DFT results

O at a subsurface interstitial site of the Ni/Si-terminated NiSi(111) surface, axes b < a < c, the most weakly bound atom of an adsorbed layer of 5.2 O atoms/nm² (4 per cell), with the others left on the surface, most stable site up to 2.15 Å deep by r²SCAN+rVV10 on rescaled rev-vdW-DF2 geometries (remark: the same calculation in rev-vdW-DF2 missed its lab check on pure metals; the layer reconstructs the surface, and other reconstructions may be lower) -> energy relative to the adsorbed state O* 1.75 eV
subsurface interstitial O under the Si-terminated tetragonal WSi2(112) surface, the most weakly bound atom of an adsorbed layer of 9.7 O atoms/nm² (8 per cell), with the others left on the surface, most stable site up to 2.15 Å deep by r²SCAN+rVV10 on rescaled rev-vdW-DF2 geometries (remark: the same calculation in rev-vdW-DF2 missed its lab check on pure metals; the layer reconstructs the surface, and other reconstructions may be lower; metastable, as a structure with another adatom moved lies lower) -> energy relative to the adsorbed state O* 1.90 eV
subsurface interstitial O under the Ir(111) surface, the most weakly bound atom of an adsorbed layer of 10.3 O atoms/nm² (6 per cell), with the others left on the surface, most stable site up to 2.15 Å deep by BEEF-vdW on rescaled rev-vdW-DF2 geometries (remark: the same calculation in rev-vdW-DF2 missed its lab check on pure metals) -> energy relative to the adsorbed state O* 1.96 eV
interstitial O in the subsurface of Si-terminated Mo3Si(110), the most weakly bound atom of an adsorbed layer of 4.4 O atoms/nm² (3 per cell), with the others left on the surface, most stable site 2.15 to 4.3 Å deep by rev-vdW-DF2 (remark: this method missed its lab check on pure metals) -> energy relative to the adsorbed state O* 3.22 eV
subsurface O_i in CuAl2(001) (θ phase, Al termination), the most weakly bound atom of an adsorbed layer of 9.6 O atoms/nm² (7 per cell), with the others left on the surface, most stable site 2.15 to 5 Å deep by r²SCAN+rVV10 on rescaled rev-vdW-DF2 geometries (remark: the same calculation in rev-vdW-DF2 missed its lab check on pure metals; the layer reconstructs the surface, and other reconstructions may be lower; a whole plane shifted sideways, so it may depend on the slab's size) -> energy relative to the adsorbed state O* 0.39 eV
O at a subsurface interstitial site of the Al/Co-terminated CoAl(110) surface, the most weakly bound atom of an adsorbed layer of 10.3 O atoms/nm² (7 per cell), with the others left on the surface, most stable site 2.15 to 4.3 Å deep by r²SCAN+rVV10 on rescaled rev-vdW-DF2 geometries (remark: the same calculation in rev-vdW-DF2 missed its lab check on pure metals; the slab may have a lower magnetic state; magnetic, but relaxed without spin; reference state: magnetic, but relaxed without spin) -> energy relative to the adsorbed state O* 2.94 eV
subsurface interstitial O under the Al/Sc-terminated Al3Sc(111) surface, the most weakly bound atom of an adsorbed layer of 10.3 O atoms/nm² (9 per cell), with the others left on the surface, most stable site up to 2.15 Å deep by RPBE on rescaled rev-vdW-DF2 geometries (remark: the same calculation in rev-vdW-DF2 missed its lab check on pure metals; the layer reconstructs the surface, and other reconstructions may be lower) -> energy relative to the adsorbed state O* -0.31 eV
subsurface interstitial O under the Ni-terminated δ-Ni2Si(100) surface, axes b < a < c, the most weakly bound atom of an adsorbed layer of 5.7 O atoms/nm² (3 per cell), with the others left on the surface, most stable site up to 2.15 Å deep by RPBE on rescaled rev-vdW-DF2 geometries (remark: the same calculation in rev-vdW-DF2 missed its lab check on pure metals; reference state: metastable, as a structure with a displaced host atom lies lower) -> energy relative to the adsorbed state O* 1.43 eV